First-principles data

MACE-MPA-0 (machine-learned potential) gives CrMoB in P4/nbm, No. 125 (2 + 2 superlattice) a bulk elastic modulus of 286 GPa.
r2SCAN meta-GGA predicts that LaTeO in Cmce, No. 64 has a heat of formation of -2.64 eV/atom.
DFT-LDA predicts that MnPtNi6 in P4/mmm (2 + 2 superlattice) has a D(E) averaged from about 0.4 eV below to about 0.4 eV above E_F of 1.446 states/eV per atom, a degree of spin polarisation around E_F of -6.64 %, a largest local magnetic moment (spin contribution) of 2.798 μB, a magnetocrystalline anisotropy energy (MAE, easy axis positive) of -0.074 meV/atom, a magneto-crystalline anisotropy energy (MAE) per volume (positive values favour an easy axis) of -1.098 MJ/m³ and an orbital moment of the most magnetic element of 0.020 μB.
DFT (PBEsol) predicts that SbTeSe in C2/m, No. 12 (remark: doubtful: the gap is so narrow that the bands may be inverted) has a harmonic mean of the directional hole effective masses of 0.147 m0.
PET-OMat-S (machine-learned potential) predicts that CoCu2Al2 in Imm2, No. 44 has an atomic volume of 12.7 Å^3/atom.
rSCAN gives AgScS2 in I-42d, No. 122 a theoretical energy gap of 2.05 eV.
HSE06 hybrid DFT gives CsBiTe2 in R3m, No. 160 a theoretical energy gap of 1.54 eV.
optB86b-vdW predicts that Ag2CuNiIn4 in P-6m2 (1 + 1 superlattice) (remark: doubtful: it includes the strain energy of another functional's geometry) has a heat of formation of 0.08 eV/atom.
HSE06 hybrid DFT predicts that ZrNbC in P3m1, No. 156 (3 + 3 superlattice) has a theoretical energy gap of 0.00 eV.
DFT-LDA predicts that sodium metasilicate (Na2SiO3) in Cmc21, No. 36 (remark: doubtful) has a harmonic mean of the directional hole effective masses of 3.040 m0.
SevenNet-0 (machine-learned potential) gives Li2CaPH in Cmcm, No. 63 an atomic volume of 15.5 Å^3/atom.
r2SCAN meta-GGA predicts that AuCuAgS2 in Pmmn, No. 59 (2 + 2 superlattice) (remark: doubtful: this method may have relaxed the cell to another structure than the given one) has an atomic volume of 19.0 Å^3/atom.